Calculated properties

When gallium monoarsenide (+4.5% shear strain between [110] and [001]) is calculated with GGA-PBEsol, the strain energy is 7.932 meV/atom and the stress in shear is 2.463 GPa.
When Si₄GeSn₃ (R3m) (-0.8% biaxial strain in the (0001) plane) is calculated with GFN1-xTB (tight binding), the strain energy is 1.001 meV/atom and the half-trace of the in-plane stress tensor (compression negative) is -0.746 GPa.
When MgZn₃S₂Se₂ (P3m1) (+3% uniaxial strain along [1-100], other dimensions held) is calculated with SevenNet-0 (machine-learned potential), the strain energy is 5.554 meV/atom and the uniaxial tensile stress (negative in compression) is 2.556 GPa.
When HgS (P63mc) (+0.75% biaxial strain in the (0001) plane) is calculated with PBEsol+D3(BJ), the strain energy is 0.765 meV/atom and the half-trace of the in-plane stress tensor (compression negative) is 0.688 GPa.
When nevskite (bismuth monoselenide) (+1.6% biaxial strain in the (0001) plane, other dimensions held) is calculated with PET-MAD-S 1.6+D3(BJ) (machine-learned potential), the strain energy is 4.338 meV/atom and the half-trace of the in-plane stress tensor (compression negative) is 1.411 GPa.
When TaNb₂V₃N₆ (Pm) (-2% uniaxial strain along [010]) is calculated with PET-OMat-S (machine-learned potential), the strain energy is 7.336 meV/atom and the uniaxial tensile stress (negative in compression) is -12.00 GPa.
When Y2ScInN4 (C2/m) (+2% biaxial strain in the (100) plane, other dimensions held) is calculated with GGA-PBE, the strain energy is 13.03 meV/atom and the half-trace of the in-plane stress tensor (compression negative) is 7.595 GPa.
When CoNiSi₄ (C2/m) (-1.5% biaxial strain in the (001) plane) is calculated with SevenNet-l3i5 (machine-learned potential), the strain energy is 2.660 meV/atom and the half-trace of the in-plane stress tensor (compression negative) is -2.150 GPa.
We ran PET-OMat-S (machine-learned potential) on InAlPAs (Pmm2) (+3% biaxial strain in the (001) plane, other dimensions held) and found that its strain energy is 18.49 meV/atom and its half-trace of the in-plane stress tensor (compression negative) is 3.737 GPa.
We ran MEAM (force field) on Co₄NiAl₅ (P4/m) (-2.4% biaxial strain in the (001) plane) and found that its strain energy is 11.52 meV/atom and its half-trace of the in-plane stress tensor (compression negative) is -6.796 GPa.
When InAlGa₂S₆ (Cm) (-1.5% uniaxial strain along [010]) is calculated with GGA-PBEsol, the strain energy is 1.681 meV/atom and the uniaxial tensile stress (negative in compression) is -1.710 GPa.
When magnesium diiodide (R3̄m) (+1.5% biaxial strain in the (0001) plane) is calculated with PET-OMat-S+D3(BJ) (machine-learned potential), the strain energy is 2.808 meV/atom and the half-trace of the in-plane stress tensor (compression negative) is 0.858 GPa.
When MgCd₅S₃Te₃ (Pm) (+2.4% biaxial strain in the (001) plane) is calculated with PET-OMat-S (machine-learned potential), the strain energy is 8.245 meV/atom and the half-trace of the in-plane stress tensor (compression negative) is 1.746 GPa.
We ran PBEsol+D3(BJ) on Ga₄P₂AsSb (Cm) (+0.75% shear strain between [100] and [010]) and found that its strain energy is 0.135 meV/atom and its stress in shear is 0.255 GPa.
When Be₂Ge (Fm3̄m) (+1.5% biaxial strain in the (110) plane) is calculated with MACE-MPA-0 (machine-learned potential), the strain energy is 3.249 meV/atom and the half-trace of the in-plane stress tensor (compression negative) is 2.659 GPa.
We ran SevenNet-0 (machine-learned potential) on TaWMo2P4 (Cm) (-1% biaxial strain in the (100) plane) and found that its strain energy is 3.243 meV/atom and its half-trace of the in-plane stress tensor (compression negative) is -3.529 GPa.
We ran SevenNet-l3i5 (machine-learned potential) on SrPbNb₂O₆ (P4/mmm) (+1% biaxial strain in the (001) plane) and found that its strain energy is 3.001 meV/atom and its half-trace of the in-plane stress tensor (compression negative) is 3.432 GPa.
When cesium hexafluorotitanate(IV) (P3̄m1) (+1.2% uniaxial strain along [1-100]) is calculated with PET-OMat-S+D3(BJ) (machine-learned potential), the strain energy is 0.250 meV/atom and the uniaxial tensile stress (negative in compression) is 0.363 GPa.
When Sr3Fe2O5 (Immm) (-1% biaxial strain in the (001) plane) is calculated with GGA-PBEsol (remark: doubtful), the strain energy is 2.118 meV/atom.
When rutile SnO2 (P42/mnm) (-0.8% biaxial strain in the (001) plane) is calculated with MACE-MPA-0 (machine-learned potential), the strain energy is 1.336 meV/atom and the half-trace of the in-plane stress tensor (compression negative) is -2.153 GPa.
We ran PET-OMat-S (machine-learned potential) on VFeCoGe (F-43m) (-0.75% uniaxial strain along [111]) and found that its strain energy is 0.580 meV/atom and its uniaxial tensile stress (negative in compression) is -2.018 GPa.
When In₃Al₂P₅ (I4̄m2) (-2% biaxial strain in the (001) plane) is calculated with GFN1-xTB (tight binding), the strain energy is 5.023 meV/atom and the half-trace of the in-plane stress tensor (compression negative) is -1.682 GPa.
We ran GFN1-xTB (tight binding) on iridium (+1.5% biaxial strain in the (111) plane) and found that its strain energy is 8.462 meV/atom and its half-trace of the in-plane stress tensor (compression negative) is 5.316 GPa.
When InGa₄AlP₆ (R3) (-2% biaxial strain in the (0001) plane) is calculated with r2SCAN+D3(BJ), the strain energy is 11.05 meV/atom and the half-trace of the in-plane stress tensor (compression negative) is -4.332 GPa.